With DFT-PBEsol, we obtain for iridium substituting for cobalt (site 1 of 3) in rhombohedral Co3Cu2Al2 [R3m] (8.33% Ir doping) a density of states within about 0.4 eV of the Fermi level of 0.836 states/eV per atom, a spin polarisation near the Fermi level of -40.29 %, a net spin moment of the cell of 15.62 μB and a largest spin moment on one atom of 1.781 μB.
With N12, we obtain for La substituting for Ba (site 2 of 2) in Ba2NiP [R3m] (1 in 14) a density of states within about 0.4 eV of the Fermi level of 0.675 states/eV per atom.
Calculations on a neutral Cu vacancy (site 1 of 3) in Cu3Zn [C2/m] (32-atom cell) with DFT-HSE06 yield a density of states within about 0.4 eV of the Fermi level of 0.204 states/eV per atom.
Calculations on neutral boron at an interstitial site in tetragonal ZrTaSi [P4/nmm] (24-atom simulation cell) with DFT-HSE06 yield a density of states within about 0.4 eV of the Fermi level of 0.333 states/eV per atom.
With DFT-r2SCAN, we obtain for a neutral copper vacancy defect (site 1 of 3) in monoclinic Sr2LaCu9 [C2/m] (36-atom simulation cell) a density of states within about 0.4 eV of the Fermi level of 0.521 states/eV per atom.
Calculations on tetragonal Zr5Cu3 [P4/mmm] with HSEsol yield a density of states within about 0.4 eV of the Fermi level of 0.656 states/eV per atom.
With mBEEF, we obtain for antimony substituting for tantalum in hexagonal Ta2NbN3 [P63/mmc] (1 in every 16 substituted) a density of states within about 0.4 eV of the Fermi level of 0.275 states/eV per atom.
Calculations on a neutral selenium vacancy defect in rhombohedral CaYSeS [R3m] (28-atom simulation cell) with DFT-HSE06 yield a density of states within about 0.4 eV of the Fermi level of 0.326 states/eV per atom.
With WC, we obtain for a neutral Al vacancy (8-fold site) in RuCu2Al3 [P4/mmm] (24-atom cell) (remark: doubtful) a density of states within about 0.4 eV of the Fermi level of 0.289 states/eV per atom.
Calculations on monoclinic Pt5Ni3Si8 [Pm] with DFT-PBEsol yield a density of states within about 0.4 eV of the Fermi level of 0.265 states/eV per atom.
With TM, we obtain for a neutral platinum vacancy defect in tetragonal MgPt2Al [I4/mmm] (32-atom simulation cell) a density of states within about 0.4 eV of the Fermi level of 0.296 states/eV per atom.
Calculations on Rb substituting for Ba in BaAuGe [P63/mmc] (5.56% Rb) with HISS yield a density of states within about 0.4 eV of the Fermi level of 0.568 states/eV per atom.
With DFT-PBEsol, we obtain for titanium substituting for scandium (11-fold site) in rhombohedral Sc4Pt2Zn [R-3m] (1 in every 16 substituted) a density of states within about 0.4 eV of the Fermi level of 0.799 states/eV per atom.
Calculations on selenium substituting for tellurium (site 1 of 6) in trigonal TiMo3S2Te6 [P3m1] (1 in every 24 substituted) with rVV10 yield a density of states within about 0.4 eV of the Fermi level of 0.343 states/eV per atom.
Calculations on tetragonal SrPd2SnAs [P4/nmm] with r2SCAN+rVV10 yield a density of states within about 0.4 eV of the Fermi level of 0.447 states/eV per atom.
With DFT-r2SCAN, we obtain for a neutral native zirconium interstitial in hexagonal ScHfZr6 [P-6m2] (24-atom simulation cell) a density of states within about 0.4 eV of the Fermi level of 0.986 states/eV per atom.
Calculations on Y4As3Te [P63/mmc] with DFT (LDA) yield a density of states within about 0.4 eV of the Fermi level of 0.255 states/eV per atom.
With HISS, we obtain for As substituting for S (site 2 of 3) in NbW2S3Te3 [Cm] (1 in 9) a density of states within about 0.4 eV of the Fermi level of 0.216 states/eV per atom.
With DFT-PBEsol, we obtain for K substituting for Sr (10-fold site) in SrRuO3 [C2221] (1 in 8) a density of states within about 0.4 eV of the Fermi level of 0.587 states/eV per atom.
Calculations on monoclinic RhCuSe4 [P2/m] with AM05 yield a density of states within about 0.4 eV of the Fermi level of 0.288 states/eV per atom.
Calculations on A15 V3Al with LDA (VWN) yield a density of states within about 0.4 eV of the Fermi level of 1.527 states/eV per atom.
Calculations on MgNiH3 [Pm-3m] with DFT-PBEsol yield a density of states within about 0.4 eV of the Fermi level of 0.123 states/eV per atom.
With DFT (LDA), we obtain for indium substituting for nickel in CuAl2-type Ta2Ni (1 in every 8 substituted) a density of states within about 0.4 eV of the Fermi level of 0.947 states/eV per atom.
With DFT-HSE06, we obtain for Ga substituting for Al (site 1 of 2) in Mg2Al3B10 [P6/mmm] (8.33% Ga) a density of states within about 0.4 eV of the Fermi level of 0.082 states/eV per atom.